Calculated properties

cubic diamond (C), point defect Li_i
functional: HSE06
remark: this charge state isn't settled
closest lithium–carbon distance, charge state -1: 1.61 Å

3C-SiC [F-43m], Li on C's site
functional: HSE06
closest lithium–carbon distance, charge state 0: 1.93 Å
displacement of Li from the lattice site in charge state 0: 1.65 Å